At the PET-MAD-S 1.6 (machine-learned potential) level, an In-for-Au substitution in AuPtCa2 in P4/mmm (1 of 8 replaced) shows a substitution energy of 0.72 eV.

At the EAM (force field) level, a (0001)-oriented Cu3Zr surface in P6_3/mmc (film thickness 10.4 Å) shows a surface energy of 1.23 J/m².

At the DSH level, an As-for-S substitution (site 4 of 4) in RbSbS2 in P-1 (1 of 16 replaced) (remark: doubtful: the result may have an error that comes from the set-up or the analysis) shows a largest spin moment on one atom of 0.468 μB.

According to MACE-MPA-0+D3(BJ) (machine-learned potential), Si substituting for Sb in tetradymite-type Sb2SeTe2 in R-3m (1 in 14) has a substitution energy of 0.63 eV.

At the PBEsol level, a (0001)-oriented U2N3 surface in P-3m1 (film thickness 5.7 Å) shows a density of states within about 0.2 eV of the Fermi level of 1.166 states/eV per atom, a spin polarisation near the Fermi level of 95.42 % and a largest spin moment on one atom of 1.134 μB.

According to HSE06, K3In2Br5 in I4/mmm has a lattice constant a of 4.721 Å, a lattice constant c of 33.38 Å, a density of 3.332 g/cm³, a mean distance to the nearest neighbour of 3.332 Å and a shortest distance between two atoms of 3.326 Å.

At the PBEsol level, a (001)-oriented monoclinic Ni3Se4 surface (film thickness 10.5 Å) shows a work function of 5.19 eV.

According to PBEsol, a (001)-oriented NiPd2Te4 surface in C2/m (film thickness 11.6 Å) has a surface energy of 0.85 J/m².

At the r2SCAN+rVV10+SOC level, a Cs-for-Ba substitution in BaTeS3 in Pnma (1 of 8 replaced) (remark: doubtful: it includes the strain energy of another functional's geometry) shows a substitution energy of 3.48 eV.

At the r²SCAN level, Ga4CuPt2Ba in R-3m shows a formation energy of -0.57 eV per atom.

According to HSE06, Tl substituting for Sn in rock-salt SnSe in Fm-3m (1 in 16) has a calculated gap between filled and empty levels of 0.000 eV.

At the LDA level, IrRhZnAl in P-43m (remark: doubtful: it includes the strain energy of another functional's geometry) shows a formation energy of -0.70 eV per atom.

At the PBEsol level, a Te-for-P substitution in CuPS in Pnma (1 of 8 replaced) shows a substitution energy of 1.35 eV.

According to r²SCAN, a (001)-oriented Ir4Cr surface in I4/m (film thickness 3.8 Å) (remark: doubtful) has a magnetic moment of 0.18 μB per atom.

According to HSE06, In2Ga2SeS3 in Fmm2 (remark: doubtful: it includes the strain energy of another functional's geometry) has an energy of mixing from InGaSe2 and InGaS2 in the I4/mcm structure of 2.190 meV/atom.

According to r²SCAN, a neutral Ag vacancy (site 3 of 3) in Ag5Cu2 in I4/mmm (35-atom cell) has a mean outward shift of the defect site's first shell of neighbours of -0.035 Å and a largest shift of a host atom of 0.039 Å.

At the HSE06 level, a (110)-oriented ZnRh2Mo surface in P4/mmm (film thickness 5.9 Å) (remark: doubtful: the k-mesh, or the interpolation on it, may be too coarse) shows a work function of 4.64 eV.

At the PBEsol level, a neutral Ti-on-In antisite defect in InTiHfN in P-3m1 (simulation box of 32 atoms) shows a density of states within about 0.4 eV of the Fermi level of 0.530 states/eV per atom.

At the PET-OMat-S (machine-learned potential) level, IrZrHf2N in Cmcm shows a shear modulus (Hill average) of 77.95 GPa, a Young's modulus (Hill average) of 203.4 GPa, a Poisson's ratio (Hill average) of 0.305, a longitudinal speed of sound in a polycrystal of 4.609 km/s, a transverse speed of sound in a polycrystal of 2.442 km/s and an elastic Debye temperature of 318.4 K.

According to r²SCAN, Ga8PGeAs5Sb in P1 (intermediate pair) (remark: doubtful: the reference from which the result counts may be unsound) has an interaction energy of the pair (negative for attraction) of 0.037 eV.

According to HSE06, Ni2HfB2 in I4/mmm has a calculated band gap of 0.00 eV.

According to r²SCAN, CuAuBa2 in R3m has a calculated band gap of 0.00 eV.

At the PBEsol level, Ni9CeMg2 in R-3m shows a density of states within about 0.4 eV of the Fermi level of 1.159 states/eV per atom, a spin polarisation near the Fermi level of -11.47 % and a largest spin moment on one atom of 0.174 μB.

At the r2SCAN+rVV10 level, a neutral In vacancy defect in Hf2InCuO6 in R3 (simulation box of 40 atoms) shows a calculated widest gap near the Fermi level of 2.341 eV and a calculated gap between filled and empty levels of 0.000 eV.